According to HSE06+D3(BJ), Pt3TaSe8 (C2/m) (-1.6% uniaxial strain along [001]) has a density of states within about 0.4 eV of the Fermi energy of 0.221 states/eV per atom, an elastic strain energy of 1.753 meV per atom and a uniaxial tensile stress (negative in compression) of -1.733 GPa.